Task: estimate the r²SCAN ΔSCF on r²SCAN+rVV10 geometries result for a surface Hf atom (bonded to 6 O, and to Cl of the adsorbate; 1.9 Å below the adsorbate-free surface's top heavy atom; one of 2 alike) beside reacted Si2Cl6 (split into Cl4Si2 (on O) and 2 × Cl (on Hf)) on hydroxylated (-111) surface of monoclinic HfO2 (2.3 terminal OH/nm², 2.3 bridging OH/nm², 2.3 H2O/nm²) (surface coverage 0.76 nm⁻²) (remark: its lab check passed, but had no case like this; its calibration, in a metal, may not carry over; other products may be lower; less sure for a transition metal in a compound).
Answer: BE(Hf 4f7/2) relative to E_vac of the surface prior to adsorption (single-line experimental calibration) 20.95 eV

Task: estimate the DFT-HSE06 result for an N dangling bond (backed by three Ga) near the interface of Si3N4 on the polar faces of GaN (1.1 Å into the GaN from interface 2, the N face, (000-1), of GaN against Si3N4) (remark: one site in one model; this method failed its lab check on Si and SiC).
Answer: Et − Ev (0/-1), GaN 1.41 eV

Q: What does RPBE//rev-vdW-DF2 give for the surface reaction CH3OH_ads → CH2OH_ads + H_ads on Mo(110) with 8.9 × 10¹⁴ cm⁻² of preadsorbed Cl (A = 1.12 nm²) (remark: the layer rearranges into a higher form than its reference, and a lower one may exist; it binds differently on the clean surface)?
A: The ETS(covered) − ETS(clean), both relative to the gas phase is 1.81 eV.

Task: estimate the PBEsol ΔSCF on r²SCAN+rVV10 geometries result for an O atom (bonded to C, and to Ti of the surface; accepting an H bond from O) of intact adsorbed acetylacetone (enol) on hydroxylated (001) surface of anatase TiO2 with 4.7 terminal OH groups per nm² (surface coverage 0.78 nm⁻²) (remark: not checked against measurements; the real surface's full reconstruction is left out).
Answer: O 1s core-electron binding energy (CEBE) shift referenced to O attached to C in an isolated Hacac molecule 0.28 eV

Q: What does RPBE//r²SCAN+rVV10 give for the etch step (*Si)3CH + Br(g) → (*Si)3C• + HBr(g) (Br• taking H) on 4H-SiC(000-1), with one H on each top C atom (0.98 nm² cell) (remark: not checked against measurements; on the hexagonally stacked one of this polytype's two terraces; without the halogen atom's spin-orbit coupling)?
A: The reaction energy from the separated reactants to the separated products is 0.37 eV.

Task: estimate the DFT-r2SCAN result for interstitial oxygen near the SiO2-on-Si0.75Ge0.25(110) interface, Si0.75Ge0.25 strained to Si (d = 1.8 Å from interface 1 into Si0.75Ge0.25, q = 0: 2 Si neighbours, q = -2: 2 Si neighbours) (remark: one site in one model; one charge is only metastable; the same calculation in HSE06 missed its lab check).
Answer: Et − Ev (0/-1), Si0.75Ge0.25 2.20 eV, Et − Ev (0/-2), Si0.75Ge0.25 1.62 eV and Et − Ev (-1/-2), Si0.75Ge0.25 1.04 eV

Q: What does r²SCAN+rVV10 on rescaled r²SCAN geometries give for the bound He–vacancy pair, with the vacancy on the Al site, in AlTi2C (P6_3/mmc, No. 194) (nearest neighbors of He: 3 Ti) (remark: not checked against measurements)?
A: The binding energy Eb between the vacancy and the He interstitial (zero-point vibrations omitted, positive if binding is favourable) is 1.84 eV and the trapping energy of interstitial helium at the vacancy (positive if trapping is favourable, including r2SCAN zero-point energy) is 1.85 eV.

Task: estimate the TASK result for N on Si's site near the interface of pseudomorphic Si0.75Ge0.25 on Si(001) (d = 3.7 Å into Si from interface 1, 4 bonded Si neighbours) (remark: one site in one model; the same calculation in HSE06 missed its lab check).
Answer: Et − Ev (0/-1), Si0.75Ge0.25 0.53 eV

Q: What does DFT-HSE06 give for the point defect Li_Ga in monoclinic Ga2O3 (charge 0, spin 1, on the Ga site with 4 O at a mean 1.84 Å, about C1 symmetry, nucleus: Li with 4 O at 1.81 to 1.97 Å, part of the defect, 1.97 Å from the atom with the most spin)?
A: The ⁷Li A-tensor eigenvalue with the smallest absolute value is -0.77 MHz, the ⁷Li A-tensor eigenvalue with the second-largest absolute value is -2.06 MHz and the A(⁷Li) principal value (largest in magnitude) is -6.01 MHz.

Q: What does DFT-r2SCAN give for a Ga atom (bonded to 4 O; 3.92 Å from the defect) at interstitial H (charge -1; as H on metal; nearest metals Ga at 1.5 Å, Ga at 2.5 Å, Ga at 2.7 Å, In at 2.9 Å and In at 3.2 Å) in amorphous InGaZnO_x (In/Ga/Zn molar ratio 2/3/1) (remark: not checked against measurements; a learned potential made the glass; usually not the lowest form at this charge; without the cell's charged background, about 0.2 eV higher per unit of positive charge; with the core hole its sign may differ)?
A: The Ga 1s binding energy shift without final-state effects, relative to the Ga average in the defect-free film is -0.04 eV and the defect-induced initial-state shift in the Ga 1s binding energy of the same atom is -0.08 eV.

Task: estimate the DFT-r2SCAN result for B interstitial migration in TaSi2 (P6_222, No. 180) (remark: not checked against measurements).
Answer: migration energy for three-dimensional diffusion excluding zero-point energy 2.18 eV and Em (3D diffusion, with ZPE) 2.16 eV

Task: estimate the B2GP-PLYP-D3(BJ)//ωB97X-D3(BJ) result for the gas-phase dissociative ionization e⁻ + Ti(CH2Ph)Cl3 → Ti(CH2Ph)Cl2 + Cl⁺ + 2 e⁻ (remark: not checked against measurements).
Answer: thermochemical threshold Eth(0 K) 16.90 eV

Q: What does rev-vdW-DF2 give for solid Hf(C7H14NO)4 (C7H14NO has SMILES CC(C)N=C([O-])C(C)C) (molecular crystal, space group P-1, 4 formula units per primitive cell, hypothetical packing copied from the Zr analogue)?
A: The mean r(Hf–O) is 2.201 Å, the mean r(Hf–N) is 2.276 Å, the closest intermolecular O···H contact is 2.25 Å, the closest intermolecular C···H contact is 2.67 Å and the smallest intermolecular H–H separation is 2.13 Å.

Q: What does DFT-PBEsol give for the band of the O-H stretch of hydrogen-bonded OH bonded to Si (one mode per cell) at the reacting site before the step Ga-O-H* + HfCl4 → Ga-O-HfCl3* + HCl (earlier: GaMe3 binds at O-H and loses Me as CH4, then H2O replaces the grafted group's Me with OH, releasing CH4 (twice)) on low-cristobalite SiO2(101) (single-silanol coverage: 4.9 nm⁻²) (simulation cell of 1.6 nm²) (remark: not checked against measurements; another conformer than in r2SCAN+rVV10; rough, from few k-points)?
A: The infrared band strength per cell, summed over the two in-plane axes is 1100 km/mol.

Task: estimate the r²SCAN+rVV10 + harmonic transition-state theory on rescaled r²SCAN geometries and vibrations result for P migration by the interstitial mechanism in AuAl2 (Fm-3m) (at rest P takes a site of Au and pushes that atom out) (remark: not checked against measurements; the lowest interstitial has a host atom off its site, which may take a high barrier to reach; in the undisturbed crystal it would dissolve less, bind to vacancies more strongly and perhaps move faster; most of the impurity would be trapped at vacancies, so a measured diffusivity would be lower; reaching this path from the most stable site may cost more).
Answer: log10 diffusivity (m²/s, T = 100 °C) -22.4, log10 diffusivity (m²/s, T = 400 °C) -15.4, log10 diffusivity (m²/s, T = 800 °C) -12.1, diffusion Ea (local Arrhenius slope, 400 °C) 1.18 eV and log₁₀[D₀/(m² s⁻¹)] at 400 °C -6.5

Q: What does binary-encounter-Bethe (BEB) theory on G0W0 levels//ωB97X-D3(BJ) give for gaseous H2SO4 (name: sulfuric acid) (remark: not checked against measurements)?
A: The electron-impact ionisation rate coefficient for Maxwellian electrons at kT = 2 eV is 5.3e-17 m³/s, the electron-impact ionisation rate coefficient for Maxwellian electrons at kT = 3 eV is 6.9e-16 m³/s, the electron-impact ionisation rate coefficient for Maxwellian electrons at kT = 5 eV is 6.5e-15 m³/s and the electron-impact ionisation rate coefficient for Maxwellian electrons at kT = 10 eV is 4.5e-14 m³/s.

Q: What does DFT-r2SCAN give for an O atom (bonded to 1 In and 3 Zn at 1.93 to 2.21 Å) in amorphous In-Zn oxide (In:Zn = 1:2) (defect-free, quenched sample 5) (remark: such values missed their lab check; a learned potential made the glass; the sign means little, as η is near 1)?
A: The ¹⁷O NMR quadrupolar coupling parameter C_Q is 2.08 MHz and the EFG tensor asymmetry is 0.99.

Q: What does r²SCAN+rVV10 give for nitrogen-doped polar orthorhombic ZrO2 (space group Pca2_1), N on 3.12% of anion sites, compensating V_O on 1.56% of O sites (film normal (111), +2% biaxial strain, Zr32O61N2 supercell, collective polarization reversal by polar-spacer layer role swap) (remark: this method missed its lab check; real films switch at far lower fields)?
A: The ideal coercive field from the steepest point of the switching energy profile, forward is 6.7 MV/cm and the backward intrinsic coercive field (maximum-slope estimate from the switching path) is 3.8 MV/cm.

Q: What does ωB97M-V//r²SCAN+rVV10 give for the ligand transfer F* + SiCl(CH3)3 → Cl* + SiF(CH3)3, which hands Cl to a top Hf atom (originally bonded to 6 F) on a-HfF4 (cell area 1.39 nm²) (remark: not checked against measurements; one site of one small amorphous model)?
A: The reactant adsorption energy before reaction (negative means binding) is -0.82 eV, the reaction energy from the separated reactants to the separated products is -0.21 eV, the ΔE_rxn (separated reactants → adsorbed products, before desorption) is -1.23 eV and the desorption energy of the gaseous reaction product is 1.02 eV.

Task: estimate the r²SCAN on HSE06 geometries result for the Hf_Ge–Al_Ge center in quartz-type GeO2 (charge 0, spin 1/2, about C1 symmetry, nucleus: O with 1 Al at 1.81 Å and 1 Hf at 2.03 Å, with the most spin) (remark: HSE06, which gave the structure, may spread the hole too far; in a test radical the isotropic part was over 25% off the all-electron value).
Answer: isotropic hyperfine interaction with the oxygen-17 nucleus -73.5 MHz and anisotropic part b of the ¹⁷O hyperfine interaction (A∥ = a_iso + 2b) -93.4 MHz

Q: What does ωB97M-V/C-PCM//B3LYP-D4 give for the aqueous reaction of water with the Al2O3 model cluster Al(OH)F(H2O)-OAl(OH)2(H2O) that breaks the Al–O bond (3 extra explicit H2O, pure water, hydrolysis reaction) (remark: this method missed its lab check; the change with temperature is unreliable; the metal has fewer neighbors than in many solids, so may react far more easily than its film; the metal may hold too few waters; ωB97M-V's barriers on metals are below measured ones; forms with a further bridge, which can be much lower, were left out)?
A: The log₁₀(k_TST/s⁻¹) per bond (pure H₂O, 80 °C) is 5.4 and the log₁₀(k_TST/s⁻¹) per bond (pure H₂O, 160 °C) is 6.7.

Q: What does RPBE//r²SCAN+rVV10 give for the reaction Ni* + ZrCl4(g) → [1 Zr in Ni's place, with 2 Cl adsorbed]* + NiCl2(g) at a top Ni atom (originally bonded to 5 O) on clean NiO(100) surface (cell area 1.38 nm²) (remark: not checked against measurements)?
A: The conversion reaction energy is -0.84 eV.

Task: estimate the rev-vdW-DF2 result for AlH(CH2CHCH2)_ads → Al(CH2CHCH2)_ads + H_ads on aluminum-terminated Ni2Al3(10-11).
Answer: transition-state Al–H bond length for the bond being broken 3.01 Å, magnitude of the imaginary frequency at the transition state in the rigid-slab approximation 392 1/cm, transition-state net Bader charge of the adsorbate -1.90 e and ZPE difference between transition state and initial state -0.05 eV

Q: What does rev-vdW-DF2 on r²SCAN+rVV10 geometries give for one NH3 molecule in GeS2 (amorphous) (single-cell bottleneck, center-to-nearest-atom distance 2.59 Å in the pristine glass, closest approach 2.41 Å between H and S) (remark: not checked against measurements; a learned potential made the glass; one of the path's saddles is unconfirmed, so the barrier may be too low; a lower path may be missing)?
A: The activation energy for permeation, from the gas phase to the top of the easiest path through the glass is 0.07 eV and the diffusion barrier (highest point on the lowest-barrier path through the glass, relative to the lowest-energy site) is 0.89 eV.

Task: estimate the DFT-r2SCAN result for the O_i–O_i center in ordered Hf0.5Zr0.5O2 (Pc, No. 7) (polar orthorhombic phase, Hf and Zr in alternate (001) planes, charge 0, at a 3-fold site of O, C1 symmetry, local vibrational mode: the 2nd highest of 2, mainly a stretch of O-O) (remark: its lab check passed, but had no case like this; the structure may be metastable in r2SCAN).
Answer: Δω_harm (¹⁶O → ¹⁸O at both defect O atoms) -21.8 1/cm and ν_harm(¹⁸O) − ν_harm(¹⁶O) for substitution of one oxygen atom 1.46 Å from the O of the defect -28.5 1/cm

Task: estimate the DFT-r2SCAN result for an In atom (neighbours O at 2.12, 2.13, 2.13 and 2.16 Å; H at 1.78 Å; nearest metal Zn at 3.03 Å; 1.78 Å from the defect) at an O vacancy holding one H (charge -1; as H on metal; the missing O was bonded to 3 In; nearest metals In at 1.9 Å, In at 2.0 Å, In at 2.7 Å, Zn at 3.0 Å and Zn at 3.1 Å) in In-Zn-O in the amorphous phase (In:Zn at. ratio 2:1) (remark: not checked against measurements; a learned potential made the glass; it may ionize in a larger cell; metals trap two of the electrons, and in HSE06 such forms are almost never as stable as charge +1; without the cell's charged background, about 0.2 eV higher per unit of positive charge; with the core hole its sign may differ).
Answer: In 1s binding energy shift without final-state effects, relative to the In average in the defect-free film 0.32 eV and defect-induced initial-state shift in the In 1s binding energy of the same atom 0.17 eV

Task: estimate the DFT-r2SCAN result for an O atom (bonded to 1 In and 2 Ga at 1.82 to 2.03 Å) in amorphous InGaZnO_x (In/Ga/Zn molar ratio 1/4/1) (pristine, quenched model 3) (remark: such values missed their lab check; a learned potential made the glass).
Answer: ¹⁷O NMR quadrupolar coupling parameter C_Q 5.28 MHz and EFG tensor asymmetry 0.30

Q: What does rev-vdW-DF2 give for an ordered monolayer of the carboxylic acid C12H25NO2 (R-COOH → RCOO* + ½ H2, R = 11-aminoundecyl) on clean Ir(111) (coverage 4.49 molecules nm⁻², 2 per surface cell) (remark: this kind of calculation missed its lab check; such tilts were far too large)?
A: The mean θ_tilt (tail axis to surface normal) is 38.5 deg.

Q: What does HSE06 ΔSCF on r²SCAN geometries give for the Zn_Al–F_O center in sapphire (Al2O3) (charge -2, atom: Zn with 3 O at 1.98 to 2.53 Å and 1 F at 2.17 Å, part of the defect) (remark: such values missed their lab check, which had only other elements)?
A: The Zn 2p XPS chemical shift vs. Zn on the Al site (q = -1) is -0.50 eV.

Q: What does HSE06 on r²SCAN geometries give for an O atom (neighbours Ga at 1.98 Å (which has 3 O), In at 2.17 Å (5 O), Zn at 2.17 Å (3 O), In at 2.21 Å (6 O); 2.8 Å from the defect) at an O vacancy with one H 3.4 Å away (charge 0; as H on metal; the missing O was bonded to 3 In and 1 Zn; the metals nearest to the vacant site are Ga at 1.7 Å, In at 1.8 Å, In at 2.3 Å, Zn at 2.9 Å and In at 3.6 Å) in amorphous InGaZnO_x (In/Ga/Zn molar ratio 2/1/1) (remark: not checked against measurements; a learned potential made the glass; this form is never the stable one in HSE06)?
A: The ¹⁷O isotropic hfcc is -80.0 MHz, the ¹⁷O HFC tensor principal value of least magnitude is -68.0 MHz, the intermediate-magnitude ¹⁷O A-tensor principal component is -68.0 MHz and the largest-magnitude principal value of the ¹⁷O hyperfine tensor is -103 MHz.

Q: What does HISS give for V_Ga close to the coherent Al0.5Ga0.5N/GaN(0001) heterointerface, Al0.5Ga0.5N strained to GaN (interface 2: N-polar GaN(000-1) in contact with Al0.5Ga0.5N, site 3.5 Å into Al0.5Ga0.5N with 4 N neighbours) (remark: one site in one model; the defect moves or rebonds away from this site; the same calculation in HSE06 missed its lab check)?
A: The Et − Ev (+4/+3), GaN is 0.30 eV and the Et − Ev (+3/0), GaN is 0.78 eV.

Task: estimate the LAK on r²SCAN geometries result for the O atom (of those within 4 Å) whose 1s level changes most at an O vacancy holding two H (charge 0) in amorphous InGaZnO_x (In/Ga/Zn molar ratio 4/1/1) (remark: such values missed their lab check; a learned potential made the glass; some sites include a lasting rearrangement of the glass).
Answer: mean absolute ¹⁷O NQCC (C_Q) of 7 oxygen sites 3.51 MHz, smallest absolute ¹⁷O NQCC (C_Q) of 7 oxygen sites 2.33 MHz, largest absolute ¹⁷O NQCC (C_Q) of 7 oxygen sites 5.37 MHz and site-to-site variation in the absolute ¹⁷O quadrupole coupling constant C_Q (1σ, 7 sites) 1.06 MHz